First-principles data

bare hexagonal La2O3(0001), Hf atom (in Cl3Hf; bonded to 3 Cl, and to 2 O of the surface) of the adsorbed product of the step HfCl4 → HfCl3* + Cl*, coverage 0.83 per nm² by r2SCAN ΔSCF on r2SCAN+rVV10 geometries (remark: not checked against measurements; the product may have lower forms; less sure for a transition metal in a compound) → initial-state part of the Hf 4f7/2 shift (relative to Hf bonded to 4 Cl in gaseous HfCl4) -2.35 eV